Simulation summary

r2SCAN shifted to the HSE06 gap gives NH4BePO4 [Pna21] an onset of direct absorption at 1 per μm of 8.54 eV, a calculated onset above band gap of 1.42 eV, an onset of direct absorption at 10 per μm of 9.19 eV, a direct absorption at 589 nm of 0.00 per μm and an efficiency of an ideal solar cell 0.5 μm thick by direct absorption of 0.0 %.